cubic WVNbZr [F-43m, cubic] by DFT-PBEsol -> room-temperature resistivity 28.1 μΩ·cm
V2CSn MAX phase [P63/mmc, hexagonal] by SOGGA11 -> density of states N(E) averaged over approximately E_F ± 0.2 eV 0.850 states/eV per atom, arithmetic mean of the Voigt and Reuss shear moduli 69.75 GPa, polycrystalline Young's modulus (Hill) 177.7 GPa, c11 219.0 GPa, c12 70.44 GPa, c13 93.40 GPa
orthorhombic Cd2MgSe3 [Cmc21, orthorhombic] by PET-OMAD-S (machine-learned potential) -> E_mix (ref. CdSe and MgSe, both P63mc) 2.485 meV atom⁻¹
tetragonal GaAgMg2Te4 [I-42m, tetragonal], +4.5% strain applied along the [001] axis by PET-OMAD-S (machine-learned potential) -> energy relative to the unstrained structure 5.632 meV atom⁻¹, uniaxial stress (+ tensile, − compressive) 1.299 GPa
tetragonal MoTi [I4/mmm, tetragonal] by SG4 -> calculated band gap 0.00 eV
rhombohedral La2O3 [R-3c, rhombohedral] by GW (G₀W₀@r2SCAN) -> calculated band gap 5.12 eV; vs experiment: La2O3 (P-3m1): band gap = 6.0 eV (indirect, approximate)
tetragonal AlPd6Ta [P4/mmm, tetragonal] by DFT-HSE06 (remark: without LO-TO splitting) -> top zone-centre optical mode 226 cm-1
linzhiite (FeSi2) by SG4 -> min. optical phonon freq. at Γ (imag. as negative) 229.3 cm-1